Computed values

Task: estimate the TPSS result for PbCdI4 in P4/mmm (remark: doubtful: the gap is so narrow that the bands may be inverted).
Answer: mh* (harmonic average over directions) 1.012 m₀

Q: What does LDA give for orthorhombic CoTe2 in Pnnm?
A: The DOS within ~0.2 eV of EF is 0.871 states/eV per atom.

Q: What does GLLB-SC give for BiAlO₃ in R3m?
A: The electron band mass is 0.35 m₀.

Task: estimate the PBE result for Na₂NiCoAs₂ in P4̄m2 ((110) plane strained biaxially by -2.25%).
Answer: net spin moment 0.27 μB per atom

Q: What does PW91 give for Zn₃SSeTe in P3m1?
A: The volume is 24.3 Å3/atom.

Q: What does GLLB-SC give for a 2D form of Mo₂S₃Te (+3% in-plane biaxial strain)?
A: The calculated band-gap energy is 1.23 eV.

Task: estimate the PBEsol+U result for WTiO₄ in I4̄m2 (+2% biaxial (001) strain at constant perpendicular cell length).
Answer: DOS within ~0.2 eV of EF 0.396 states/eV per atom, total energy per atom referenced to zero strain 18.18 meV atom⁻¹ and avg. in-plane stress (+ = tension) 12.91 GPa

Q: What does r2SCAN give for a sheet of MgP2SnS6 (-1.6% biaxial strain in its plane)?
A: The ionization potential (IP) is 5.74 eV.

Q: What does r2SCAN give for LuYAl₂O₆ in R32 (pressure: 6 GPa)?
A: The lattice parameter a is 5.203 Å, the c lattice constant is 12.45 Å, the mass density is 7.065 g/cc, the mean nearest-neighbor separation is 1.935 Å, the smallest first-neighbour distance of aluminum is 1.864 Å and the d_max from Al to its first coordination shell is 1.871 Å.

When Nb2O5 (orthorhombic, Pbam) is measured, the band gap is 3.5 eV.
Task: estimate the optB88-vdW result for Nb2O5 in P21/m.
Answer: calculated smallest direct gap 2.877 eV

Q: What does LDA give for GeSi5 in P2/m (at 1 GPa) (remark: doubtful)?
A: The electron band mass is 0.26 m₀.

Task: estimate the PET-MAD-S 1.6 (machine-learned potential) result for In2Ga3AlP6 in Cm (+1.6% biaxial strain in the (100) plane).
Answer: volume 22.6 Å3/atom